Relaxed structures from a DFT study of interstitial Si at the perfect screw dislocation in Si (Fd-3m)

They can include metastable forms and reference structures, such as a clean host or a free molecule. Learned potentials proposed many of the starting structures, and made any amorphous part.

The defect in the dipole's cell (Si577, charge -2), relaxed in r2SCAN:
577
Lattice="20.3435 -18.8596 1.9249 19.8426 18.8596 -1.9245 0 0 15.3992" pbc="T T T"
Si 28.889 9.817 -0.949
Si 13.284 8.968 -0.709
Si 26.648 9.093 -0.722
Si 13.28 6.612 -0.636
Si 15.504 9.773 -0.56
Si 24.411 13.012 -0.575
Si 17.76 5.876 -0.467
Si 24.43 5.933 -0.526
Si 19.978 6.684 -0.454
Si 19.971 9.04 -0.496
Si 22.193 9.847 -0.536
Si 15.502 12.13 -0.528
Si 22.188 12.205 -0.483
Si 17.72 12.934 -0.444
Si 17.787 3.521 -0.326
Si 17.7 15.29 -0.305
Si 19.911 16.104 -0.283
Si 32.475 0.316 -0.019
Si 15.73 0.361 -0.036
Si 39.082 0.386 0.015
Si 19.847 18.455 -0.025
Si 5.597 0.441 0.086
Si 28.75 0.555 0.32
Si 24.644 -3.506 0.384
Si 13.504 -2.814 0.359
Si 5.485 2.786 0.361
Si 34.528 3.469 0.403
Si 26.866 -2.704 0.52
Si 32.309 2.65 0.538
Si 11.319 -3.703 0.645
Si 7.717 3.508 0.608
Si 11.307 -6.022 0.721
Si 7.711 5.882 0.701
Si 29.154 -6.678 0.828
Si 30.013 6.666 0.854
Si 30.02 9.025 0.926
Si 9.055 -6.685 1.048
Si 9.926 6.65 1.045
Si 9.928 9.012 0.964
Si 31.392 -5.966 1.16
Si 31.396 -3.622 1.213
Si 27.753 3.684 1.233
Si 27.758 6.006 1.171
Si 12.169 9.74 1.185
Si 25.536 9.87 1.243
Si 12.203 2.677 1.347
Si 14.409 5.841 1.337
Si 25.54 12.228 1.305
Si 6.763 -2.665 1.382
Si 16.631 6.645 1.434
Si 23.313 6.715 1.405
Si 16.625 9.001 1.384
Si 23.312 9.072 1.374
Si 18.846 9.806 1.43
Si 14.386 12.902 1.392
Si 4.543 -3.485 1.503
Si 33.603 -2.816 1.53
Si 25.565 2.793 1.528
Si 14.425 3.484 1.487
Si 21.095 5.908 1.48
Si 18.837 12.162 1.475
Si 21.055 12.969 1.467
Si 10.286 -0.55 1.604
Si 18.905 2.736 1.634
Si 21.115 3.552 1.612
Si 21.027 15.322 1.612
Si 33.579 -0.467 1.876
Si 23.331 -0.379 1.915
Si 2.194 0.415 1.917
Si 12.406 0.353 1.881
Si 18.964 0.385 1.901
Si 25.501 0.431 1.85
Si 35.772 0.352 1.935
Si 16.765 -0.435 1.951
Si 6.677 -0.34 2.032
Si 19.163 -16.122 2.187
Si 21.371 -15.306 2.206
Si 21.281 -3.539 2.204
Si 16.829 -2.788 2.183
Si 23.491 -2.722 2.247
Si 21.35 -12.951 2.335
Si 19.091 -6.702 2.337
Si 21.31 -5.894 2.345
Si 14.619 -3.593 2.289
Si 35.666 2.698 2.275
Si 4.359 3.574 2.288
Si 16.883 -12.222 2.379
Si 23.568 -12.148 2.408
Si 16.877 -9.864 2.426
Si 23.568 -9.79 2.438
Si 19.099 -9.058 2.381
Si 14.632 -5.948 2.421
Si 14.66 -13.028 2.473
Si 25.793 -6.629 2.505
Si 10.156 -2.774 2.513
Si 12.413 -9.095 2.627
Si 25.788 -8.984 2.572
Si 12.417 -6.746 2.633
Si 28.038 -3.499 2.555
Si 31.161 3.482 2.574
Si 28.029 -5.866 2.688
Si 8.812 2.867 2.655
Si 31.151 5.846 2.707
Si 28.767 0.584 2.774
Si 8.711 0.561 2.934
Si 28.892 9.827 2.905
Si 7.935 -5.865 3.04
Si 11.059 5.848 3.04
Si 32.522 -6.776 3.099
Si 30.281 -2.844 3.106
Si 28.907 2.883 3.081
Si 26.649 6.737 3.144
Si 26.655 9.088 3.139
Si 7.947 -3.496 3.158
Si 11.06 3.482 3.18
Si 13.287 6.623 3.225
Si 13.285 8.98 3.158
Si 24.431 5.937 3.323
Si 15.507 9.776 3.296
Si 22.189 9.841 3.315
Si 15.501 12.132 3.331
Si 24.407 13.003 3.272
Si 24.445 3.582 3.446
Si 17.754 5.869 3.384
Si 19.973 6.678 3.397
Si 19.968 9.034 3.355
Si 22.185 12.197 3.366
Si 17.718 12.938 3.41
Si 34.707 -3.604 3.458
Si 3.394 -2.719 3.488
Si 15.561 2.697 3.472
Si 17.777 3.512 3.524
Si 36.918 -2.789 3.562
Si 22.235 2.77 3.553
Si 17.688 15.294 3.55
Si 19.901 16.106 3.571
Si 26.763 -0.33 3.734
Si 30.434 -0.611 3.85
Si 3.241 -0.378 3.83
Si 20.081 -0.405 3.847
Si 36.871 -0.437 3.839
Si 15.602 0.355 3.831
Si 22.262 0.418 3.814
Si 13.378 -0.462 3.932
Si 32.549 0.338 3.874
Si 5.406 0.437 3.904
Si 39.078 0.377 3.864
Si 19.835 18.456 3.851
Si 22.493 -16.095 4.107
Si 18.036 -15.347 4.147
Si 17.951 -3.573 4.123
Si 20.16 -2.757 4.098
Si 24.648 -3.48 4.229
Si 13.492 -2.806 4.209
Si 5.472 2.796 4.213
Si 18.011 -12.991 4.282
Si 24.687 -12.932 4.336
Si 20.229 -12.18 4.27
Si 20.224 -9.823 4.309
Si 22.446 -9.016 4.348
Si 15.757 -6.731 4.334
Si 22.444 -6.656 4.295
Si 17.974 -5.928 4.256
Si 26.872 -2.661 4.347
Si 34.522 3.472 4.262
Si 13.54 -12.246 4.444
Si 15.758 -9.088 4.368
Si 24.666 -5.846 4.387
Si 32.304 2.663 4.402
Si 26.91 -12.15 4.504
Si 13.54 -9.893 4.506
Si 26.912 -9.795 4.514
Si 11.26 -3.528 4.46
Si 7.657 3.686 4.495
Si 11.267 -5.903 4.558
Si 7.671 6.006 4.567
Si 29.146 -6.685 4.683
Si 30.018 6.649 4.698
Si 29.141 -9.043 4.757
Si 9.93 9.031 4.815
Si 30.02 9.011 4.77
Si 9.051 -6.67 4.905
Si 9.923 6.672 4.891
Si 31.402 -6.027 4.993
Si 31.403 -3.709 5.045
Si 27.784 5.922 5.018
Si 12.165 9.771 5.05
Si 27.787 3.567 5.088
Si 25.531 9.87 5.093
Si 6.772 -2.695 5.204
Si 12.213 2.647 5.226
Si 14.409 5.828 5.192
Si 16.626 8.998 5.236
Si 23.311 9.066 5.225
Si 25.531 12.224 5.159
Si 14.381 12.915 5.247
Si 4.55 -3.5 5.345
Si 14.432 3.467 5.345
Si 21.096 5.906 5.33
Si 16.631 6.639 5.287
Si 23.314 6.71 5.257
Si 18.848 9.806 5.281
Si 18.843 12.163 5.324
Si 21.063 12.972 5.316
Si 33.581 -2.812 5.379
Si 25.569 2.795 5.367
Si 8.691 0.532 5.455
Si 18.907 2.735 5.481
Si 21.118 3.551 5.461
Si 21.038 15.329 5.456
Si 25.622 0.449 5.645
Si 6.572 -0.371 5.737
Si 23.415 -0.367 5.738
Si 18.971 0.383 5.732
Si 33.557 -0.471 5.817
Si 16.781 -0.437 5.758
Si 35.756 0.331 5.808
Si 2.197 0.414 5.817
Si 12.299 0.321 5.878
Si 19.16 -16.13 6.039
Si 16.828 -2.788 6.025
Si 21.372 -15.318 6.055
Si 14.617 -3.598 6.135
Si 21.291 -3.53 6.054
Si 23.503 -2.71 6.097
Si 35.658 2.676 6.126
Si 4.356 3.576 6.143
Si 21.352 -12.961 6.185
Si 16.882 -12.22 6.231
Si 19.1 -9.054 6.235
Si 19.096 -6.697 6.191
Si 21.315 -5.887 6.197
Si 30.297 -0.601 6.212
Si 14.662 -13.028 6.331
Si 23.571 -12.155 6.259
Si 16.879 -9.861 6.279
Si 23.568 -9.798 6.288
Si 25.79 -6.651 6.349
Si 14.633 -5.952 6.262
Si 12.408 -9.093 6.45
Si 25.794 -9.013 6.416
Si 12.41 -6.736 6.435
Si 28.008 -3.497 6.381
Si 8.822 2.756 6.361
Si 31.136 3.461 6.44
Si 28.013 -5.862 6.537
Si 10.165 -2.885 6.507
Si 31.138 5.832 6.56
Si 28.89 9.81 6.75
Si 10.266 -0.579 6.783
Si 7.918 -5.865 6.897
Si 30.241 -2.844 6.859
Si 11.042 5.849 6.881
Si 32.508 -6.739 6.977
Si 7.917 -3.499 7.036
Si 28.903 2.789 6.985
Si 11.03 3.48 7.002
Si 26.655 6.718 6.97
Si 13.282 8.972 7.002
Si 26.656 9.068 6.974
Si 13.279 6.615 7.069
Si 15.504 9.775 7.143
Si 24.412 13.011 7.128
Si 17.763 5.875 7.236
Si 24.437 5.925 7.17
Si 19.981 6.682 7.248
Si 19.973 9.039 7.206
Si 22.195 9.844 7.166
Si 15.501 12.133 7.176
Si 22.19 12.203 7.218
Si 34.693 -3.591 7.308
Si 3.413 -2.717 7.33
Si 15.581 2.701 7.33
Si 24.455 3.571 7.298
Si 17.721 12.935 7.256
Si 36.907 -2.786 7.42
Si 28.736 0.494 7.442
Si 22.242 2.767 7.401
Si 17.791 3.52 7.377
Si 17.698 15.291 7.391
Si 19.909 16.105 7.414
Si 26.63 -0.381 7.65
Si 22.295 0.415 7.645
Si 13.57 -0.456 7.748
Si 3.374 -0.374 7.688
Si 20.087 -0.402 7.69
Si 36.85 -0.437 7.706
Si 32.124 0.258 7.746
Si 15.734 0.36 7.67
Si 39.044 0.381 7.721
Si 19.845 18.458 7.664
Si 5.598 0.443 7.785
Si 20.162 -2.754 7.947
Si 22.488 -16.091 7.968
Si 18.025 -15.355 7.994
Si 17.949 -3.567 7.972
Si 18.006 -12.998 8.131
Si 20.225 -12.186 8.117
Si 22.444 -6.662 8.145
Si 17.968 -5.924 8.106
Si 24.647 -3.499 8.077
Si 13.505 -2.815 8.06
Si 5.487 2.788 8.06
Si 34.481 3.432 8.098
Si 24.691 -12.927 8.195
Si 20.224 -9.829 8.157
Si 15.751 -9.088 8.219
Si 22.445 -9.019 8.197
Si 15.749 -6.73 8.185
Si 24.665 -5.857 8.233
Si 26.865 -2.69 8.212
Si 13.524 -12.242 8.294
Si 11.32 -3.705 8.345
Si 32.249 2.605 8.257
Si 7.718 3.513 8.307
Si 26.906 -12.123 8.403
Si 13.524 -9.876 8.353
Si 26.914 -9.772 8.391
Si 11.307 -6.024 8.421
Si 7.713 5.889 8.4
Si 29.152 -6.654 8.532
Si 29.147 -9.019 8.609
Si 30.014 6.652 8.552
Si 30.019 9.014 8.624
Si 9.055 -6.69 8.747
Si 9.927 6.661 8.743
Si 9.928 9.026 8.66
Si 31.376 -5.892 8.841
Si 31.332 -3.52 8.924
Si 27.773 3.618 8.93
Si 27.77 5.953 8.869
Si 12.161 9.78 8.879
Si 25.544 9.853 8.941
Si 12.204 2.677 9.047
Si 14.41 5.843 9.038
Si 25.544 12.216 9.003
Si 6.764 -2.665 9.081
Si 16.632 6.646 9.135
Si 23.323 6.706 9.106
Si 16.626 9.003 9.084
Si 23.317 9.064 9.074
Si 18.847 9.806 9.13
Si 14.379 12.926 9.085
Si 4.545 -3.486 9.203
Si 33.563 -2.789 9.229
Si 25.574 2.787 9.227
Si 14.425 3.485 9.187
Si 21.102 5.903 9.18
Si 18.839 12.162 9.173
Si 21.057 12.969 9.166
Si 10.286 -0.551 9.304
Si 29.992 -0.285 9.252
Si 18.915 2.734 9.335
Si 21.127 3.547 9.312
Si 21.03 15.323 9.307
Si 23.385 -0.374 9.617
Si 33.464 -0.443 9.565
Si 2.193 0.418 9.612
Si 12.405 0.353 9.581
Si 18.984 0.383 9.603
Si 25.569 0.436 9.552
Si 16.779 -0.435 9.653
Si 6.679 -0.339 9.73
Si 35.698 0.34 9.654
Si 19.151 -16.125 9.89
Si 21.364 -15.307 9.907
Si 21.291 -3.536 9.905
Si 16.834 -2.788 9.883
Si 23.505 -2.72 9.948
Si 21.349 -12.95 10.035
Si 19.093 -6.704 10.037
Si 21.312 -5.893 10.045
Si 14.621 -3.594 9.989
Si 35.643 2.69 9.97
Si 4.36 3.579 9.986
Si 16.867 -12.237 10.079
Si 23.568 -12.142 10.108
Si 16.872 -9.875 10.126
Si 23.575 -9.781 10.138
Si 19.094 -9.063 10.081
Si 14.632 -5.95 10.12
Si 14.642 -13.055 10.173
Si 25.813 -6.603 10.204
Si 28.061 -3.428 10.236
Si 10.155 -2.775 10.213
Si 12.411 -9.1 10.326
Si 25.796 -8.963 10.27
Si 12.416 -6.75 10.332
Si 31.147 3.479 10.281
Si 28.049 -5.81 10.394
Si 8.814 2.869 10.353
Si 31.145 5.841 10.414
Si 8.712 0.562 10.632
Si 28.893 9.82 10.603
Si 7.935 -5.869 10.739
Si 30.213 -2.489 10.739
Si 11.059 5.853 10.735
Si 32.504 -6.725 10.784
Si 28.902 2.9 10.837
Si 26.662 6.707 10.845
Si 13.28 8.995 10.846
Si 26.661 9.065 10.837
Si 7.947 -3.499 10.857
Si 11.061 3.486 10.878
Si 13.285 6.635 10.919
Si 24.438 5.926 11.027
Si 15.504 9.785 10.991
Si 22.191 9.838 11.013
Si 15.498 12.142 11.021
Si 24.408 13.001 10.967
Si 34.704 -3.577 11.142
Si 28.816 0.618 11.056
Si 17.756 5.868 11.082
Si 19.975 6.677 11.094
Si 19.97 9.033 11.053
Si 22.186 12.196 11.064
Si 17.719 12.94 11.105
Si 3.396 -2.717 11.185
Si 15.563 2.696 11.169
Si 17.779 3.511 11.22
Si 24.458 3.571 11.151
Si 17.698 15.296 11.24
Si 36.922 -2.784 11.257
Si 22.245 2.766 11.257
Si 19.909 16.108 11.267
Si 3.244 -0.376 11.523
Si 20.107 -0.404 11.549
Si 36.889 -0.432 11.513
Si 26.728 -0.344 11.5
Si 15.604 0.353 11.526
Si 22.298 0.415 11.518
Si 19.85 18.458 11.539
Si 13.379 -0.462 11.629
Si 5.408 0.438 11.599
Si 32.45 0.356 11.626
Si 39.09 0.383 11.553
Si 22.493 -16.092 11.804
Si 18.017 -15.352 11.846
Si 17.955 -3.573 11.823
Si 20.166 -2.756 11.798
Si 24.655 -3.486 11.936
Si 13.491 -2.807 11.908
Si 5.474 2.797 11.91
Si 18.004 -12.995 11.981
Si 24.692 -12.926 12.034
Si 20.224 -12.183 11.969
Si 20.223 -9.825 12.008
Si 22.446 -9.016 12.047
Si 15.757 -6.732 12.032
Si 22.446 -6.657 11.994
Si 17.975 -5.928 11.955
Si 34.514 3.482 11.959
Si 13.533 -12.251 12.143
Si 15.756 -9.09 12.066
Si 24.67 -5.847 12.088
Si 26.879 -2.673 12.054
Si 32.293 2.678 12.114
Si 26.914 -12.139 12.202
Si 13.538 -9.898 12.205
Si 26.921 -9.782 12.211
Si 11.259 -3.531 12.159
Si 7.659 3.688 12.192
Si 11.266 -5.906 12.256
Si 30.374 -0.48 12.285
Si 7.673 6.008 12.264
Si 29.165 -6.661 12.372
Si 30.011 6.651 12.404
Si 29.151 -9.023 12.455
Si 9.934 9.032 12.508
Si 30.018 9.012 12.473
Si 9.051 -6.675 12.604
Si 9.925 6.674 12.587
Si 31.403 -5.945 12.678
Si 31.386 -3.598 12.663
Si 12.165 9.783 12.74
Si 27.782 3.569 12.843
Si 27.779 5.926 12.754
Si 25.532 9.869 12.785
Si 6.772 -2.696 12.902
Si 12.212 2.648 12.923
Si 14.407 5.831 12.884
Si 16.625 9 12.93
Si 23.312 9.066 12.923
Si 25.53 12.224 12.853
Si 14.384 12.921 12.942
Si 4.55 -3.502 13.041
Si 14.431 3.468 13.039
Si 21.095 5.905 13.028
Si 16.629 6.641 12.983
Si 23.314 6.708 12.954
Si 18.847 9.807 12.978
Si 18.842 12.164 13.021
Si 21.062 12.973 13.013
Si 33.588 -2.797 13.075
Si 25.568 2.79 13.089
Si 8.689 0.533 13.153
Si 18.906 2.735 13.179
Si 21.117 3.55 13.158
Si 21.038 15.33 13.155
Si 6.57 -0.371 13.435
Si 33.664 -0.442 13.434
Si 18.97 0.382 13.423
Si 25.625 0.442 13.399
Si 16.78 -0.438 13.452
Si 23.419 -0.37 13.475
Si 2.208 0.416 13.511
Si 35.833 0.361 13.492
Si 12.298 0.322 13.574
Si 19.161 -16.126 13.731
Si 16.827 -2.788 13.723
Si 21.373 -15.314 13.751
Si 14.617 -3.598 13.834
Si 21.292 -3.531 13.757
Si 23.507 -2.716 13.803
Si 35.675 2.702 13.817
Si 4.358 3.575 13.841
Si 21.354 -12.958 13.882
Si 16.88 -12.216 13.931
Si 19.1 -9.053 13.933
Si 19.096 -6.697 13.89
Si 21.315 -5.888 13.896
Si 14.659 -13.021 14.033
Si 23.574 -12.153 13.956
Si 16.879 -9.859 13.978
Si 23.571 -9.796 13.986
Si 25.798 -6.65 14.05
Si 14.632 -5.953 13.961
Si 12.406 -9.094 14.149
Si 25.798 -9.012 14.116
Si 12.409 -6.737 14.134
Si 28.025 -3.503 14.093
Si 8.821 2.756 14.06
Si 31.123 3.464 14.147
Si 28.026 -5.867 14.233
Si 10.164 -2.885 14.205
Si 31.132 5.837 14.267
Si 10.265 -0.579 14.48
Si 7.918 -5.865 14.595
Si 30.289 -2.929 14.615
Si 30.438 -0.61 14.646
Si 11.043 5.847 14.578
Si 32.506 -6.723 14.651
Si 7.916 -3.499 14.735
Si 11.03 3.479 14.7
Si 26.639 6.751 14.674
Si 28.903 2.755 14.753
Si 34.717 -3.583 14.991
Si 3.413 -2.717 15.028
Si 15.578 2.702 15.026
Si 24.441 3.577 15.003
Si 36.929 -2.786 15.112
Si 22.229 2.77 15.104
Si 22.26 0.416 15.346
Si 13.567 -0.455 15.444
Si 3.373 -0.375 15.388
Si 20.062 -0.404 15.389
Si 26.649 -0.38 15.406
Si 36.902 -0.436 15.39
Si 20.155 -2.755 15.645
Si 22.49 -16.09 15.664
Si 18.041 -15.34 15.692
Si 17.944 -3.568 15.67
Si 18.015 -12.987 15.828
Si 20.232 -12.18 15.815
Si 22.441 -6.664 15.844
Si 17.966 -5.924 15.804
Si 24.692 -12.929 15.893
Si 20.226 -9.825 15.856
Si 15.751 -9.087 15.918
Si 22.446 -9.02 15.895
Si 15.747 -6.73 15.884
Si 24.664 -5.864 15.932
Si 13.522 -12.238 15.995
Si 26.907 -12.13 16.101
Si 13.522 -9.873 16.053
Si 26.912 -9.78 16.091
Si 29.149 -9.038 16.309
